Crystal & Functional & Nearest-neighbour C_ads–Mo_surf distance [Å] & Nearest-neighbour O_ads–Mo_surf distance [Å] & Longest C-C bond length in the adsorbate [Å] & Length of the C–H bond in the adsorbed state [Å] & Length of the C–O bond in the adsorbed state [Å] \\
\hline
CH₃C(C)O adsorbed on the Mo (110) facet & rev-vdW-DF2 & 2.01 & 2.08 & 1.50 & 1.10 & 1.41 \\